First-principles data

1. TiWCN (Amm2): DFT (PBEsol) vL (polycrystal) 7.497 km s⁻¹, transverse acoustic velocity vT in polycrystalline form 4.423 km s⁻¹, elastic Debye temperature θD 677.5 K
2. Hg₄S₃Se (I4/mmm), fixed Cd₄S₃Se cell: HSE06 hybrid DFT softest optical mode frequency at q = 0 (negative if unstable) 38.94 cm-1
3. Ga₅AlP₄Sb₂ (Pmm2): r2SCAN meta-GGA directionally averaged hole effective mass (harmonic mean) 0.245 m_0
4. BeMg₃SeTe₃ (P3m1): DFT (PBEsol) second-order elastic constant C13 28.79 GPa, second-order elastic constant C33 82.15 GPa, second-order elastic constant C44 11.66 GPa, polycrystalline Poisson's ratio ν (Hill average) 0.342, vL (polycrystal) 3.971 km s⁻¹, transverse acoustic velocity vT in polycrystalline form 1.947 km s⁻¹
5. TiAg2In (F-43m), on the lattice of ZrAg2In: PBEsol+DMFT largest long-lived d-shell local moment in the paramagnetic state 0.576 Bohr magnetons, largest instantaneous d-electron local moment 1.818 Bohr magnetons, mass enhancement m*/m 1.456
6. InGa₃Sb₃As (P3m1): DFT (PBEsol) formation enthalpy -0.10 eV atom⁻¹
7. Ta₄ZrNbW₂Co₄ (Amm2): PET-OMAD-S (machine-learned potential) (remark: without LO-TO splitting) highest Γ-point phonon frequency 298 cm-1
8. C₂BiO₃ (C2/m), -2.4% biaxial strain parallel to (100): r²SCAN+D3(BJ) (remark: without LO-TO splitting) highest Γ-point phonon frequency 1831 cm-1
9. Zn₂SnGeBi₄ (I4̄): HSE06 hybrid DFT formation enthalpy 0.07 eV atom⁻¹
10. trimolybdenum phosphide (Mo₃P) (Pm3̄n): DFT (PBEsol) (remark: without LO-TO splitting) highest Γ-point phonon frequency 315 cm-1
11. CaCdAgIn (F-43m): r2SCAN meta-GGA ρ 6.913 g cm⁻³, average distance from each atom to its closest neighbor 3.082 Å, a 7.117 Å, Cd-site bond length averaged over the 8 nearest neighbours 3.082 Å
12. NaLi₂Zr₃Rh₃Sn₃ (Imm2), external pressure of 12 GPa: HSE06 hybrid DFT (remark: without LO-TO splitting) highest Γ-point phonon frequency 438 cm-1